DFT-r2SCAN run on rock-salt calcium monosulfide, at a temperature of 600 K finished: cubic forces at classical thermal displacements percent of harmonic = 23, four phonon percent of heat carrying phonons scattering = 27, tunnelling percent of conductivity = 1
DFT-r2SCAN run on Na2TeO3 (P21/c), at 300 K finished: cubic forces at classical thermal displacements percent of harmonic = 19, four phonon percent of heat carrying phonons scattering = 13, tunnelling percent of conductivity = 17